Calculated properties

According to HSE06 hybrid DFT, tetragonal Bi2LaPt (space group P4/nmm, tetragonal) has a calculated band gap of 0.00 eV.

At the WC level, tetragonal AlCr5 (space group P4/mmm, tetragonal) (remark: doubtful) shows a total magnetic moment per atom of 0.46 μB per atom.

According to DFT (PBEsol), tetragonal CuInSn2 (space group P4/mmm, tetragonal) (same cell size and shape as Ag2CuIn) (remark: without LO-TO splitting) has a top zone-centre optical mode of 241 cm⁻¹.

At the PET-OMat-S (machine-learned potential) level, rhombohedral As7B4Ga3 (space group R3m, rhombohedral) shows a bulk modulus B of 87 GPa.

According to WC, orthorhombic Na2S2Se2SiZn (space group Fmm2, orthorhombic) (biaxially strained by +2.4% in the (010) plane) has a calculated lowest direct bandgap of 1.419 eV.

According to DFT (PBEsol), VMo3 (space group Fm-3m) has a bulk modulus B of 264 GPa.

According to MACE-MPA-0 (machine-learned potential), monoclinic AlO7Si2Y (space group C2, monoclinic) has a lowest ω_opt(Γ) (< 0 if imaginary) of 110.5 cm⁻¹.

According to DFT (PBEsol), monoclinic Al4La3S12Y (space group Pm, monoclinic) has a volume of 19.8 Å^3/atom.

At the vdW-DF-cx level, rhombohedral As4GaP3Sb6 (space group R3m, rhombohedral) (same cell size and shape as In6GaP3As4) shows a N(E) within ~0.4 eV of EF of 0.453 states/eV per atom.

According to r2SCAN meta-GGA, cubic SnSr2 (space group Fm-3m, cubic) (remark: without LO-TO splitting) has a top zone-centre optical mode of 113 cm⁻¹.

According to HSE06 hybrid DFT, rhombohedral CrF6Ni (space group R-3, rhombohedral) (remark: without LO-TO splitting) has a top zone-centre optical mode of 663 cm⁻¹.

According to HSE06 hybrid DFT, hexagonal Hg2MgSe3 (space group P63mc, hexagonal) (same cell size and shape as MgCd2Se3) has a calculated lowest direct bandgap of 0.708 eV.